Simulation summary

With PBEsol, we obtain for K2ClBr (space group R-3m) (-3% biaxial strain in the (0001) plane) a static εr of 5.0.

With PBEsol, we obtain for ScAl2N3 (space group P63mc, No. 186) (strained +3.38% in shear between [1-100] and [11-20]) a static εr of 10.8.

Calculations on SbNbO4 (space group P-1, No. 2) with r²SCAN yield a static εr of 29.5.

Calculations on BSbO4 (space group P3121, No. 152) with PBE yield a static εr of 9.6.

With LDA, we obtain for ordered AlP0.5As0.5 (space group P3m1, No. 156) (+1% uniaxial strain parallel to [0001]) a static εr of 11.0.

With PBEsol, we obtain for Hf3ZrO8 (space group Amm2) a static εr of 58.0.

With PBE, we obtain for GaY2N3 (space group P3m1, No. 156) (remark: doubtful) a static εr of 15.4.

With PBEsol, we obtain for ordered Sn0.75Si0.25O2 (space group P2, No. 3) a static εr of 13.8.

Calculations on ordered Ge0.5Si2.5N4 (space group R-3m, No. 166) with PBEsol yield a static εr of 13.3.

With r2SCAN+D3(BJ), we obtain for anatase (TiO2) a static εr of 44.7. Experimentally, it has a static permittivity of 31 (anatase, 298 K, at 1 MHz).

With PBEsol, we obtain for WZ AlAs a static εr of 11.5. As measured, AlAs (F-43m) has a static permittivity of 10.06 (300 K).

Calculations on Al3GaN4 (space group Pm-3m) (+2.25% biaxial strain in the (001) plane, other dimensions held) with PBEsol yield a static εr of 30.9.

With PBEsol, we obtain for MgZn3O4 (space group P3m1) (+1% biaxial strain in the (0001) plane) (remark: doubtful) a static εr of 9.0.

With r²SCAN, we obtain for InGaAl2N4 (space group Pm) a static εr of 9.5.

With PBEsol, we obtain for BaZnF4 (space group Cmc21, No. 36) (+1% uniaxial deformation along [100], cell otherwise fixed) a static εr of 14.2.

With PBE, we obtain for Al3PAs2 (space group I-4m2, No. 119) (+1.2% uniaxial strain parallel to [001]) a static εr of 11.2.

Calculations on Ga2AlN3 (space group R3, No. 146) (-1.2% (0001) biaxial strain) with PBE yield a static εr of 9.8.

With PBE, we obtain for zircon (ZrSiO4) (-4.5% uniaxial strain parallel to [110]) a static εr of 13.4. Experimentally, unstrained ZrSiO4 (zircon, I41/amd) has a static permittivity of 12 (293 K).

Calculations on vacancy-ordered double perovskite Rb2TiCl6 (space group Fm-3m, No. 225) (in the K2TiCl6 lattice) with PBEsol yield a static εr of 7.5.

With PBEsol, we obtain for MgS (space group P63mc) (+2% biaxial strain in the (0001) plane, other dimensions held) a static εr of 7.0. In experiments on unstrained MgS (rock salt, Fm-3m), the static permittivity is 11.

Calculations on α-quartz SiO2 (space group P3121, No. 152) (+1% uniaxial strain parallel to [0001]) with PBEsol yield a static εr of 4.6. As measured, unstrained SiO2 (hexagonal, P3121) has a static permittivity of 4.5 (at 1 MHz).

With PBEsol, we obtain for LiBSiO4 (space group I-4) a static εr of 6.1.

With PBE, we obtain for Rb2TiF6 (space group P-3m1, No. 164) a static εr of 8.9.

With PBE, we obtain for Al4P2AsSb (space group Pmm2) (+1% uniaxial strain along [100]) (remark: doubtful) a static εr of 11.8.